At the vdW-DF3-opt2 level, Sb substituting for Bi in cubic K3Bi [Fm-3m] (1 in 8) (remark: doubtful: it includes the strain energy of another functional's geometry) shows a substitution energy of -0.13 eV.

At the PBEsol+DMFT level, PtNiS4 [P-1] shows a largest local d moment surviving at long times in the paramagnet of 0.102 Bohr magnetons, a maximum instantaneous local moment of a d shell of 1.119 Bohr magnetons and a ratio of the quasiparticle effective mass to the band mass of 1.121.

At the r2SCAN level, Cr4AgZnTe4Se4 [Imm2] shows a cell volume per atom of 23.9 Å³ per atom.

According to LDA, Ca2TeCl2 [P-3m1] has a cell volume per atom of 25.8 Å³ per atom.

At the N12 level, the (110) monoclinic Rb₃As₂ surface [C2/c, monoclinic] (18.9 Å film) shows a workfunction of 1.53 eV.

At the r2SCAN level, the (100) orthorhombic RbBa₂TaO₅ surface [Immm, orthorhombic] (4.0 Å film) shows an ionisation energy of 3.70 eV.

At the r2SCAN level, a Cd substitutional on Ag in cubic Ag₃NbS₄ [P-43m, cubic] (1 in 12) shows a cell spin magnetic moment of 1 Bohr magnetons and a highest spin moment of any atom of 0.279 Bohr magnetons.

At the r2SCAN level, a neutral Lu-on-Ir antisite in Lu2Ir2O7 [Fd-3m] (44-atom cell) shows a mean outward NN displacement Δr around the defect of 0.163 Å and a largest displacement magnitude among host-lattice atoms of 0.200 Å.

According to PET-OMat-S (machine-learned potential), the (110) orthorhombic CsUAuTe₃ surface [Cmcm, orthorhombic] (4.2 Å film) has an E_surf of 0.37 J/m^2.

According to SG4, SrAg2SiTe3Se [P1] has an E_f of -0.49 eV atom⁻¹.

At the r2SCAN level, triclinic Ag₃PtAu₄Al₈ [P1, triclinic] (remark: doubtful) shows a density of states N(E) averaged over approximately E_F ± 0.4 eV of 0.209 states/eV per atom.

According to r2SCAN, a N substitutional on O (next to 1 Ge, 1 Hf and 1 Si) in orthorhombic HfGeSi₂O₈ [Cmm2, orthorhombic] (1 in 16) (remark: doubtful) has a calculated largest eigenvalue gap in the neighborhood of the Fermi level of 1.992 eV.

At the optPBE-vdW level, fluorite-type NiSi₂ shows a density of states N(E) averaged over approximately E_F ± 0.2 eV of 0.292 states/eV per atom and a Fermi velocity averaged over the Fermi surface of 6.803 10⁵ m/s.

At the HSE06 level, monoclinic Y₃Fe₇Si₂ [C2/m, monoclinic] shows a density of states N(E) averaged over approximately E_F ± 0.4 eV of 0.332 states/eV per atom, a spin polarisation near the Fermi level of -11.84 % and a highest spin moment of any atom of 2.912 Bohr magnetons.

At the HISS level, a two-dimensional crystal of Hf₃PtS₈ shows a calculated largest eigenvalue gap in the neighborhood of the Fermi level of 2.344 eV and a calculated energy gap between occupied and unoccupied states of 2.344 eV.

According to r2SCAN, a P substitutional on Te in trigonal Sc₆IrTe₂ [P31m, trigonal] (1 in 12) has a substitution energy of -0.60 eV.